DFT results

DFT-r2SCAN gives Y₂PtZn₃ (Pmm2) a L* value of 86, an a* coordinate in CIELAB color space of -4, a CIELAB b* of 16 and a CIE 1976 a,b chroma of 16.
DFT-r2SCAN gives Y₂NbNi₉ (P4/mmm) a ⟨V_Bader⟩(Y) of 12.7 Å³, a ⟨V_Bader⟩(Nb) of 12.4 Å³ and a ⟨V_Bader⟩(Ni) of 13.5 Å³.